Simulation summary

GeBi4Te7 (space group P-3m1), Er_Bi center (site 2 of 2), 1 in 12 by HISS → calculated E_LUMO − E_HOMO 1.157 eV, total spin magnetic moment of the cell 3 μB, largest local spin magnetic moment μ_spin 3.010 μB
RbLiCrO4 (space group P31c), H substituting for O (5-fold site), 1 in 24 by HSE (remark: doubtful: the cell's symmetry or starting geometry may have kept it from a lower structure) → calculated E_LUMO − E_HOMO 2.338 eV
MgCdHg2Se4 (space group I-42m), Tl_Cd center, 1 in 4 by rev-vdW-DF2 → calculated E_LUMO − E_HOMO 0.000 eV
VNbO4 (space group C2/c), Ni substituting for V, 1 in 4 by HSE → calculated E_LUMO − E_HOMO 0.958 eV, total spin magnetic moment of the cell 7 μB, largest local spin magnetic moment μ_spin 1.724 μB